r²SCAN predicts that a dilute P solute in Cr2AlC MAX phase (P63/mmc) (remark: it replaces Al; with a chemical potential of -0.51 eV for the replaced atom) has an E_sol relative to the pure solute element of -0.02 eV.
r²SCAN gives Ga in dilute solid solution in Mn3B4 (Immm) (remark: it replaces Mn; with a chemical potential of -0.86 eV for the replaced atom) an E_sol relative to the pure solute element of 1.90 eV.
r2SCAN+rVV10 predicts that Mn in dilute solid solution in SrPdBi (Pnma) (remark: it replaces Pd; with a chemical potential of -0.45 eV for the replaced atom) has an E_sol relative to the pure solute element of 0.30 eV.
r²SCAN predicts that Zr in dilute solid solution in Mg2CoRh5B2 (P4/mbm) (remark: it replaces Mg; with a chemical potential of -1.59 eV for the replaced atom) has an E_sol relative to the pure solute element of -2.85 eV.
r²SCAN predicts that dilute B_S in Sc4GeS2 (Cmcm) (remark: with a chemical potential of -4.25 eV for the replaced atom) has an E_sol relative to the pure solute element of -1.09 eV.
r2SCAN+rVV10 gives Mn in dilute solid solution in InBi (P4/nmm) (remark: it replaces In; with a chemical potential of -0.05 eV for the replaced atom) an E_sol relative to the pure solute element of 0.67 eV.
r²SCAN gives Sn in dilute solid solution in V8C7 (P4_332) (remark: it replaces V; with a chemical potential of -1.21 eV for the replaced atom) an E_sol relative to the pure solute element of 4.87 eV.
r²SCAN gives Ta in dilute solid solution in tetragonal perovskite SrRuO3 (I4/mcm) (remark: it replaces Ru; with a chemical potential of -1.12 eV for the replaced atom) an E_sol relative to the pure solute element of -8.32 eV.
r²SCAN predicts that As in dilute solid solution in NiGe2 (Cmce) (remark: it replaces Ge; with a chemical potential of 0.0 eV for the replaced atom) has an E_sol relative to the pure solute element of 0.16 eV.
r2SCAN+rVV10 gives As in dilute solid solution in HfTe5 (Cmcm) (remark: it replaces Te; with a chemical potential of -0.03 eV for the replaced atom) an E_sol relative to the pure solute element of 0.26 eV.
r²SCAN predicts that Au in dilute solid solution in Mg5Pd2 (P6_3/mmc) (remark: it replaces Pd; with a chemical potential of -1.46 eV for the replaced atom) has an E_sol relative to the pure solute element of -1.49 eV.
r2SCAN+rVV10 gives Ca in dilute solid solution in 1T-PdTe2 (remark: it replaces Te; with a chemical potential of -0.3 eV for the replaced atom) an E_sol relative to the pure solute element of -2.11 eV.